chalcopyrite CuAlSe2, -0.5% uniaxial strain parallel to [001] by HSE -> average lateral strain 0.203 %
rhombohedral LaCuO3, -3% uniaxial strain parallel to [0001] by r²SCAN -> average lateral strain 1.016 %
NaLi2Rh3S6 (space group R-3), +1.6% uniaxial strain along [0001] by HSE -> average lateral strain -0.264 %
ilmenite CdSnO3, -1% uniaxial strain parallel to [11-20] by HSE -> average lateral strain 0.375 %
Ni2In3 (space group P-3m1, trigonal), -0.75% uniaxial strain parallel to [11-20] by r²SCAN -> average lateral strain 0.225 %
Zr4NO (space group I41md, tetragonal), -2% uniaxial strain parallel to [001] by r²SCAN -> average lateral strain 0.441 %
CdPb4S4Se (space group R3m, rhombohedral), +2.25% uniaxial strain parallel to [11-20] by r²SCAN -> average lateral strain -0.738 %
CdAl4Sb4Se (space group R3m), +1.2% uniaxial strain along [11-20] by HSE -> average lateral strain -0.310 %